Calculated properties

formula  symmetry  system  method  remark  result
4H-SiC  #186  substitutional manganese on the silicon site, quasi-cubic Si site, spin moment 3 μB in charge state 0 and 4 μB in charge state -1  HISS  such values missed their lab check  reorganization energy in charge state 0, from the optimized geometry of charge state -1 0.34 eV; Huang–Rhys factor in charge state 0, starting from the geometry of charge state -1 4.5; 1D effective phonon energy ħΩ, charge 0, 0/-1 CCD 66 meV; reorganization energy in charge state -1, from the optimized geometry of charge state 0 0.37 eV; Huang–Rhys factor in charge state -1, starting from the geometry of charge state 0 4.7; 1D effective phonon energy ħΩ, charge -1, 0/-1 CCD 70 meV
diamond cubic Si  Fd-3m  Pt on Si's site next to Sn on Si's site, net spin 0 μB at charge +2 and 1 μB at charge +1  DD-r²SCAN  such values missed their lab check  reorganization energy in charge state +2, from the optimized geometry of charge state +1 0.11 eV; Huang–Rhys factor in charge state +2, starting from the geometry of charge state +1 8.3; 1D effective phonon energy ħΩ, charge +2, +2/+1 CCD 14 meV; reorganization energy in charge state +1, from the optimized geometry of charge state +2 0.13 eV; Huang–Rhys factor in charge state +1, starting from the geometry of charge state +2 9.4; 1D effective phonon energy ħΩ, charge +1, +2/+1 CCD 14 meV